First-principles data

Crystal & Space group & Case & Method & Remark & Voronoi atomic spin population ρ [electrons] \\
\hline
monoclinic HfO2 & P21/c & Lu on Hf's site next to Si on Hf's site, charge 0, spin 1/2, about C1 symmetry, nucleus: Hf with 7 O at 2.02 to 2.32 Å, 2.11 Å from the atom with the most spin & DD-PBE0 on HSE06 geometries & a lower, rearranged state exists & -0.001 \\